According to DFT-r2SCAN, WPd4Pt4 (space group I4/mmm) has a CIELAB lightness of 87, a color coordinate a* of 0.00, a b* of -1 and a chroma in the CIE L*a*b* colour space of 1. At the r2SCAN+rVV10 level, Li2CaUTe4 (space group #10) shows a ΔHf of -1.27 eV/atom. At the r2SCAN+rVV10 level, BaZnSnS4 (space group #43) shows a ΔHf of -1.25 eV/atom. At the DFT-r2SCAN level, Ba2LaNbO6 (space group #87) shows an electron effective mass of 0.86 m_0.